DFT results

| formula | space group | system | theory | largest screened d-shell local moment in the paramagnetic phase [Bohr magnetons] | largest instantaneous d-shell magnetic moment [Bohr magnetons] |
|---|---|---|---|---|---|
| La2Cr2CSi2 | I4/mmm, no. 139 | (100) surface plane, 4.0 Å film | PBEsol+DMFT | 3.530 | 3.752 |